Calculated properties

SrPd2Bi2 (space group P-1), point defect V_Pd^{0} (9-fold site), 30-atom cell, μi = μi(pure element) | PET-OMAD-S (machine-learned potential) | ΔEf 0.80 eV
Bi2S2Se (space group R-3m) | rVV10 | electron band mass 0.16 m_e
Y8NSe3S3 (space group R-3m), neutral Se vacancy, 30-atom cell, from the pure elements | GGA-PBEsol | ΔEf 3.93 eV
trirutile ZnTa2O6, point defect Sc_Ta, 1 of 8 replaced | HSE06 hybrid DFT | calculated widest band gap in the vicinity of the Fermi level 4.122 eV | calculated ε(lowest unoccupied) − ε(highest occupied) 0.000 eV | net spin magnetisation per cell 1.998 Bohr magnetons | max. atomic spin moment ms 0.234 Bohr magnetons; vs lab value: undoped ZnTa2O6 (Pbcn): band gap = 4.36 eV
ordered InP0.375Sb0.625 (space group R3m), point defect V_In^{0} (site 8 of 8), 48-atom cell, μi = μi(pure element) | AM05 (remark: doubtful: it includes the strain energy of another functional's geometry) | ΔEf 2.55 eV
Y2FeC2 (space group C2/m) | HSE06 hybrid DFT (remark: doubtful: it includes the strain energy of another functional's geometry) | E_f -0.20 eV/atom
ordered Cs2La2Bi2Se0.5S0.5 (space group Cmmm) | HSEsol | calculated band gap Eg 0.00 eV
Ge2CSn3Si2 (space group Cm) | GGA-PBEsol | mixing energy relative to Ge3Sn3Si2 and C3Sn3Si2 in the Cm structure 47.91 meV atom⁻¹
CaPt2GeSi (space group P4/nmm), point defect Pt_i^{0}, 30-atom supercell | r2SCAN meta-GGA | largest displacement of a host atom 0.484 angstrom
Ta5WC6(100) surface (space group C2/m), slab thickness = 14.1 Å | GGA-PBEsol | calculated band gap Eg 0.00 eV
ordered W1.5Mo0.5Cr(101) surface (space group P4/mmm), slab thickness = 11.6 Å | HSE06 hybrid DFT | vacuum work function 4.19 eV
HfZrCSb (space group P-3m1) | GGA-PBEsol | mean density of states in a window of roughly ±0.4 eV centred on EF 0.453 states/eV per atom